Simulation summary

With HSE06, we obtain for the point defect Cu_Ru in Nb6RuAu (space group Pm-3, cubic) (1/4 substitution) a substitution energy E_sub of 1.9 eV.
Calculations on Nb2TiMoC4 (space group I-4m2) with HSE06 (remark: doubtful: it includes the strain energy of another functional's geometry) yield a ΔHf of -0.6 eV per atom.